crystal	symmetry	case	functional	remark	result
triclinic BaCaHgP2	P1, #1	50% unlike-species pairs, P1 ordering	DFT (LDA)	doubtful: it includes the strain energy of another functional's geometry	ΔH_f -0.9 eV per atom
monoclinic C10H10F4N2Pt	C2/m, #12	-	rVV10	-	atomic volume 10 A^3/atom
SrInB2O6	R-3	-	AM05	-	D(E) averaged from about 0.2 eV below to about 0.2 eV above E_F 0.571 states/eV per atom
orthorhombic Pd5Ni4	Immm, #71	FM	rMS-RPBEl	-	D(E) averaged from about 0.4 eV below to about 0.4 eV above E_F 0.900 states/eV per atom; spin polarization around the Fermi energy -60.43 %; largest local spin magnetic moment μ_spin 1.015 μ_B
Fr3CuAg2P2	C2/m	-	DFT-PBEsol	-	incompressibility 24 GPa
trigonal Ga5AlN3As3	P3m1, #156	-1.2% biaxial strain parallel to (0001)	BEEF-vdW	-	computed E_gap 0.0 eV
orthorhombic Mg2LaRh	Cmcm, #63	-	OFR2	doubtful: it includes the strain energy of another functional's geometry	ΔH_f -0.5 eV per atom
tetragonal Y2Pd12BiAs	I4/mmm, #139	-	DFT-r2SCAN	-	ΔH_f -0.5 eV per atom
cubic SrPbGe2O6	Fm-3m, #225	-1.5% uniaxial deformation along [111]	SCAN0	-	computed lowest direct band-gap energy E_dir 3.103 eV
monoclinic Hg8SeS3Te4	C2, #5	-	Stillinger-Weber (force field)	-	atomic volume 29 A^3/atom
cubic NdMg2La	Fm-3m, #225	-	DFT-PBEsol	not the ground state	net magnetization 1.0 Bohr magnetons per atom
orthorhombic InGa4P4Sb	Imm2, #44	+2% (001) biaxial strain, out-of-plane dimension fixed	DFT-HSE06	-	⟨d_NN⟩ 2.443 angstrom; minimum first-shell distance around Sb 2.661 angstrom; longest Sb bond length in the first coordination shell 2.741 angstrom